{"compound": "antifluorite Rb2O", "system": "at p = 1.5 GPa", "method": "HSE06", "computed band gap [eV]": 2.8}
{"compound": "monoclinic Mg-In-Al compound Mg4In4Al", "space_group": "#8", "method": "PET-OMAD-S (machine-learned potential)", "volume [Å³/atom]": 22}
{"compound": "tetragonal Ba-Ca-Pt compound BaCaPt", "space_group": "#129", "method": "BLYP", "volume [Å³/atom]": 33}
{"compound": "Hf2FeIn", "space_group": "P4/mmm", "method": "PET-OMat-S (machine-learned potential)", "remark": "without LO-TO splitting", "highest zone-center phonon frequency [cm-1]": 183}